Simulation summary

crystal	symmetry	case	method	remark	result
(100) surface of β-ZrF$_{4}$ with one ZrF$_{4}$ unit added	-	reaction Zr(NMe3)2* + 4 F* → ZrF4(NMe3)2(g) at the added Zr atom (originally bonded to 6 F), in-plane supercell area: 1.54 nm2	r²SCAN+rVV10	not checked against measurements	desorption energy (E$_{des}$) of the etch product 2.57 eV
fluorinated cubic bixbyite Y$_{2}$O$_{3}$(111) (initial bridging F density 3.1 nm⁻²) at an adsorbed HF coverage of 3.1 nm⁻²	-	in-plane supercell area: 1.94 nm2	HSE06//r²SCAN+rVV10	a rebuilt layer, which a real surface needn't reach	surface-modification-induced change in vacuum level relative to the electrostatic potential at the slab center -1.13 eV
O vacancy near the interface of a Hf$_{0.5}$Zr$_{0.5}$O$_{2}$ and SiO$_{2}$ bilayer on Si(001), Hf$_{0.5}$Zr$_{0.5}$O$_{2}$ outermost	-	0.9 Å deep in amorphous SiO$_{2}$, measured from interface 2, its first interface with Hf$_{0.5}$Zr$_{0.5}$O$_{2}$, at a site with 1 Si and 1 Zr nearest neighbours	r²SCAN	one site in one model; shallow levels aren't counted; includes a wider rearrangement of the stack	most stable charge state over the full Si bandgap 2 e
hydrogen loss from adsorbed NH$_{3}$ (NH$_{3}$* → NH$_{2}$* + H*) on the Ru(0001) slab carrying 1.9 preadsorbed C5H4Me groups per nm²	-	periodic surface cell of 1.59 square nanometres	RPBE//rev-vdW-DF2	the clean surface's cell may differ in width	transition-state energy relative to that on the clean surface, both referenced to the gas phase 0.14 eV
gas-phase reaction PtClI(CO)$_{2}$ + HI → PtI$_{2}$(CO)$_{2}$ + HCl	-	-	r²SCAN-D4//ωB97X-D3(BJ)	the same calculation in ωB97M-V missed its lab check on activation energies	enthalpy barrier at 298 K with respect to the free reactants on the singlet potential energy surface 39.3 kJ/mol
bare Cu(100) slab	-	W atom (in C5O5W; bonded to 5 C, and to 4 Cu of the surface) of reacted W(CO)6 (split into C5O5W (on Cu) and CO (on Cu)), 0.99 nm⁻² coverage	r²SCAN+rVV10	other products may be lower	shortest W–C bond 2.00 Å; largest bonded W–C distance 2.06 Å; tungsten–copper bond distance to the surface 2.72 Å; height h above the top non-H atom of the adsorbate-free slab 2.1 Å
vanadium trialuminide	I4/mmm, No. 139	D0₂₂-type, tensile strain along [001] with all other stress components relaxed	GGA-PBEsol	-	true tensile stress at 1% strain 2.57 GPa; true tensile stress at 2.5% strain 6.23 GPa; true tensile stress at 5% strain 11.8 GPa; true tensile stress at 7.5% strain 16.6 GPa; true tensile stress at 10% strain 20.7 GPa; true tensile stress at 12.5% strain 24.0 GPa
a 5-layer stack of BN in Ab Bc Ab Ba Ac stacking	-	sites lettered from the bottom, anions in capitals	optB86b-vdW	not checked against measurements; this method probably binds layers somewhat too strongly	layer-layer binding energy per vdW interface 25.51 meV/Å^2